| Crystal | System | Theory | Remark | Lower limit of log10 of the uptake rate on oxidised TiN over that on HfO2 (150 °C) | Lower limit of log10 of the uptake rate on oxidised TiN over that on HfO2 (250 °C) | Lower limit of log10 of the uptake rate on oxidised TiN over that on HfO2 (350 °C) | Upper limit of log10 of the uptake rate on oxidised TiN over that on HfO2 (150 °C) | Upper limit of log10 of the uptake rate on oxidised TiN over that on HfO2 (250 °C) | Upper limit of log10 of the uptake rate on oxidised TiN over that on HfO2 (350 °C) |
|---|---|---|---|---|---|---|---|---|---|
| TiN(111), with a full layer of O in the places of the next N, and H on one O in three versus amorphous HfO2 with 6.7 OH per nm² | initial uptake of tetrakis(dimethylamido)hafnium after the inhibitor acetylacetone (enol) (100 Pa; a full layer wherever it stays), precursor at 10 Pa | transition-state theory on optB88-vdW//r2SCAN+rVV10 (no better than guessing on published processes) | r2SCAN+rVV10 missed its lab check on sticking probabilities; first steps on ideal surfaces, not a film's selectivity; one patch of a glass that a learned potential made; the limits are for a further step that takes 1 s or no time; this approach missed its lab check on selectivity; uptake on HfO2 may be too low; uptake on oxidised TiN is rough | 12.4 | 12.0 | 11.8 | 18.5 | 19.7 | 18.9 |